An O atom (bonded to 1 In and 2 Ga at 1.85 to 2.10 Å) in a-InGaZnO4 (cooling rate 3 K/ps) (defect-free, quenched sample 5) was studied in HSE06 on r2SCAN geometries (remark: such values missed their lab check; a learned potential made the glass), where its ¹⁷O NMR quadrupolar coupling parameter C_Q equals 3.31 MHz. An O atom (bonded to 2 Ga and 1 Zn; 2.59 Å from the defect) at an O vacancy (charge +2; the missing O was bonded to 3 Ga; nearest metals Ga at 1.7 Å, Ga at 1.9 Å, Zn at 3.1 Å, Zn at 3.3 Å and Ga at 3.4 Å) in amorphous In-Ga-Zn oxide (In:Ga:Zn = 1:3:2) was studied in HSE06 on r2SCAN geometries (remark: such values missed their lab check; a learned potential made the glass; includes a lasting rearrangement of the glass), where its ¹⁷O NMR quadrupolar coupling parameter C_Q equals 5.96 MHz. An O atom (bonded to 3 In; 3.46 Å from the defect) at interstitial H (charge -1; as H on metal; nearest metals In at 1.8 Å, In at 1.9 Å, Zn at 2.9 Å, In at 3.0 Å and Zn at 3.4 Å) in amorphous InZnO_x (In/Zn = 2/1) was studied in r2SCAN (remark: such values missed their lab check; a learned potential made the glass; usually not the lowest form at this charge), where its ¹⁷O NMR quadrupolar coupling parameter C_Q equals 5.16 MHz and its electric-field-gradient (EFG) asymmetry η equals 0.10. Within LAK on r2SCAN geometries, an O atom (bonded to 1 In, 1 Ga and 1 Zn at 1.81 to 2.07 Å) in amorphous In-Ga-Zn oxide (In:Ga:Zn = 3:2:1) (defect-free, quenched sample 2) (remark: such values missed their lab check; a learned potential made the glass) is found to have a ¹⁷O NMR quadrupolar coupling parameter C_Q of 3.58 MHz.